Calculated properties

Q: What does HSE06 hybrid DFT give for LiLaSiO4 in Pbcn?
A: The computed minimum direct band gap is 6.70 eV, the mass per unit volume is 4.85 g cm⁻³ and the E_compound − E_competing phases is 36 meV atom⁻¹.

Q: What does HSE06 hybrid DFT give for AlAcF₆ in P4/nmm?
A: The computed minimum direct band gap is 7.52 eV.

Measurements on Tl2O3 (avicennite, Ia-3) find a band gap of 1.6 eV.
Q: What does HSE06 hybrid DFT give for Tl2O3 in Pnma?
A: The computed minimum direct band gap is 0.75 eV.

Task: estimate the r²SCAN+rVV10 result for Ac6PtI10 in P-1.
Answer: computed minimum direct band gap 0.43 eV

Task: estimate the HSE06 hybrid DFT result for CdPbI₂Br₂ in C2/m.
Answer: computed minimum direct band gap 3.69 eV

Q: What does HSE06 hybrid DFT give for Bi₂TmO₄Br in P4/mmm (remark: 4f levels left out)?
A: The computed minimum direct band gap is 2.82 eV.

Q: What does HSE06 hybrid DFT give for TaThLaO₆ in Cmc2₁?
A: The computed minimum direct band gap is 4.91 eV.

In the lab, AgBr (phase not stated) shows a smallest direct gap of 4.44 eV (4.2 K, exciton peak plus binding energy, optical absorption).
Task: estimate the HSE06 hybrid DFT result for AgBr in P6₃/mmc.
Answer: computed minimum direct band gap 2.55 eV

Task: estimate the HSE06 hybrid DFT result for orthorhombic VLaO₃.
Answer: computed minimum direct band gap 2.65 eV

Q: What does r²SCAN+U give for Mn₂NiCl₆ in P1̄?
A: The computed minimum direct band gap is 2.33 eV.

As measured, SnS (orthorhombic, Pnma) has a smallest direct gap of 1.3 eV (bulk).
Task: estimate the r²SCAN+rVV10 result for SnS in Pmn2₁.
Answer: computed minimum direct band gap 0.95 eV

Q: What does HSEsol give for AlLiGeSe₄ in I4̄?
A: The computed minimum direct band gap is 3.27 eV, the mass per unit volume is 4.17 g cm⁻³ and the E_compound − E_competing phases is 11 meV atom⁻¹.